DFT results

formula	system	theory	remark	result
wz-AlN:Li,Ta with 4.17% Li and 4.17% Ta as percentages of all cation sites	stress-free, one quasi-random Al44Li2Ta2N48 cell	HSE06 on r2SCAN+rVV10 geometries	this method missed its lab check	computed band gap (counting any defect levels) 3.73 eV
90° ferroelectric domain wall lying in the (011) plane of Pca2_1 Hf0.5Zr0.5O2 in the head-to-tail configuration	a twin that exchanges b and c, by the operation (a,c,-b), cations ordered in planes that alternate along a	HSE06 on r2SCAN+rVV10 geometries	not checked against measurements	computed band gap (of a single domain, on the supercell's k-mesh) 5.72 eV; computed band gap (with the walls, on the supercell's k-mesh) 5.32 eV; upward shift of the valence band top from its single-domain position 0.07 eV; conduction band offset relative to a single domain -0.33 eV; size of the potential step across the wall 0.41 eV
polar Pca2₁ phase of Hf0.5Zr0.5O2 with 3.12 cat.% Y and 3.12 cat.% P	stress-free, one quasi-random Hf15Zr15YPO64 cell	HSE06 on r2SCAN+rVV10 geometries	not checked against measurements	computed band gap (counting any defect levels) 5.49 eV
S-substituted polar orthorhombic Hf0.5Zr0.5O2 (Pca2_1) with S on 1.56% of the anion sites	stress-free, one quasi-random Hf16Zr16O63S cell, lowest unconstrained path found for polarization reversal in 32 formula units	HSE06 on r2SCAN+rVV10 geometries	-	computed band gap (at the transition state) 4.67 eV
wurtzite AlN with Mg on 16.7% of the cation sites and Hf on 16.7% of the cation sites	(0001) film at -2% biaxial strain, one quasi-random Al32Mg8Hf8N48 cell	HSE06 on r2SCAN+rVV10 geometries	this method missed its lab check	computed band gap (counting any defect levels) 3.37 eV
tetragonal phase of HfO2 (space group P42/nmc) with N and F substituted on 3.12% and 3.12% of the anion sites, respectively	stress-free, Hf32O60N2F2 cell	HSE06 on r2SCAN+rVV10 geometries	not checked against measurements; the tetragonal cell is distorted, and is tetragonal only on average	computed band gap (counting any defect levels) 5.55 eV
Ba-substituted polar orthorhombic Hf0.5Zr0.5O2 with Ba on 3.12% of cation sites and 1.56% of the O sites vacant to compensate it	(111) film at -2% biaxial strain, one quasi-random Zr16Hf15BaO63 cell, uniform polarization reversal with the polar and spacer layers swapping roles	HSE06 on r2SCAN+rVV10 geometries	-	computed band gap (at the transition state) 5.41 eV
zinc blende Zn0.67Mg0.33O with Be on 4.17% of the cation sites	stress-free, one quasi-random Zn30Mg16Be2O48 cell	HSE06 on r2SCAN+rVV10 geometries	this method missed its lab check	computed band gap (counting any defect levels) 3.33 eV
Er-substituted polar orthorhombic ZrO2 with Er on 6.25% of cation sites and 1.56% of the O sites vacant to compensate it	(001) film at -2% biaxial strain, one quasi-random Zr30Er2O63 cell, uniform polarization reversal with oxygen crossing the cation planes, through Pbcm	HSE06 on r2SCAN+rVV10 geometries	4f levels left out	computed band gap (at the transition state) 4.43 eV
perovskite BaTiO3 with 2 N substituting for O and 1 O vacancy per 8 formula units	lowest arrangement found, stress-free, space group P1	r2SCAN+rVV10	not checked against measurements	computed band gap 1.96 eV
zinc-blende-type ZnO alloyed with Ga, with cation-site fractions of 4.17% Ga and 2.08% compensating vacancies	stress-free, one quasi-random Zn45Ga2O48 cell	r2SCAN+rVV10	the same calculation in HSE06 missed its lab check	computed band gap (counting any defect levels) 0.98 eV
La/N co-doped SrZrO3 perovskite (1 La replacing Sr and 1 N replacing O per 8 f.u.)	lowest arrangement found, stress-free, space group Pm	HSE06 on r2SCAN+rVV10 geometries	not checked against measurements	computed band gap 4.17 eV